Within rev-vdW-DF2//r2SCAN+rVV10, AlCl3 adsorbed on H-terminated Si(100)-(2×1) with one H per dimer atom (adsorbed as the whole molecule, 0.85 per square nanometre) (remark: not checked against measurements; counts from the monomer, though the vapour can be largely dimers) is found to have an adsorption energy (negative if bound) of -0.69 eV. Al(OMe)3 adsorbed on α-cristobalite SiO2(101) with 4.9 single silanols per nm² (molecular adsorption, coverage 0.61 nm⁻²) was studied in ωB97M-V//r2SCAN+rVV10 (remark: the same calculation in r2SCAN+rVV10 missed its lab check; counts from the monomer, though the vapour can be largely dimers), where its adsorption energy (negative if bound) equals -1.86 eV.